Simulation summary

crystal & symmetry & case & functional & computed bandgap [eV] & measured \\
\hline
PbBa2Br3I3 & #189 & - & DD-RSH-CAM & 4.28 & - \\
(1 0 0)-oriented Hg4MgSTe4 surface & #119 & d_slab = 6.8 Å & HSE06 & 1.33 & - \\
(1 0 0)-oriented AlBP2 surface & #31 & d_slab = 8.6 Å & HISS & 2.48 & - \\
CuAu8 & #139 & - & r2SCAN & 0.00 & - \\
ScTiPd2 & P4/mmm & (110) surface, 4.5 Å film & r2SCAN & 0.00 & - \\
(1 0 0)-oriented LiRbCl2 surface & #63 & d_slab = 4.1 Å & HSE06 & 5.90 & - \\
(11-20)-oriented ZnAg4Mg2Ba surface & #166 & d_slab = 9.2 Å & HSE06 & 0.00 & - \\
(1 0 0)-oriented MnPdCaGe2 surface & #119 & d_slab = 8.3 Å & PBEsol & 0.00 & - \\
Ni2CuSn4 & R-3m & (10-11) surface, 7.1 Å film & HSE06 & 0.00 & - \\
IrAsTe & - & (010)-oriented film, ~12 Å thick & evGW0@r2SCAN & 1.22 & - \\
CrTa2Se6 & #12 & - & r2SCAN+rVV10 & 0.00 & - \\
(11-20)-oriented ZnHgBe2Te4 surface & #156 & d_slab = 6.3 Å & HSE06 & 2.42 & - \\
NiRhV6 & #200 & - & PBEsol & 0.00 & - \\
(0 1 0)-oriented Al3Ag3Co2 surface & #8 & d_slab = 5.7 Å & HSE03 & 0.00 & - \\
HgTe & C2 & - & HSE06 & 0.76 & HgTe (F-43m): band gap 0.0 eV (300 K) \\
In2PAs & Cm & (010) surface, 6.3 Å film & HSE06 & 1.12 & - \\
Al3NbTi2 & #164 & - & LDA & 0.00 & - \\
(1 1 0)-oriented Al4Ni2PtCo surface & #99 & d_slab = 6.1 Å & PBEsol & 0.00 & - \\
RuNb2Te4 & - & (110)-oriented film, thickness: approx. 11 Å, indexing: ordered cell, substitution: S for outermost Te & HSE06 & 0.00 & - \\
(1 1 0)-oriented SnCo2Zr2 surface & #65 & d_slab = 14.9 Å & HSE06 & 0.00 & - \\
AlAgMg2S4 & #121 & - & HSE06 & 3.52 & - \\
(11-20)-oriented In4NP3 surface & #156 & d_slab = 8.0 Å & HISS & 1.90 & - \\
cubic BiRb3 & #225 & - & HSE06 & 0.51 & - \\
(1 1 0)-oriented Hg2Rb4O surface & #12 & d_slab = 12.3 Å & HISS & 0.00 & - \\